DFT results

formula & system & theory & remark & Ta–Cl distance between the reacting atoms in the transition state [Å] & Cl–W distance between the reacting atoms in the transition state [Å] \\
\hline
pristine W(110) & reaction TaCl5 → TaCl4* + Cl* at a full inhibitor layer of aniline (bound by aniline → C6H6N* + ½ H2; 2.7 per nm²), 1.48 nm² cell & r2SCAN+rVV10 & an unconfirmed saddle & 3.10 & 2.57 \\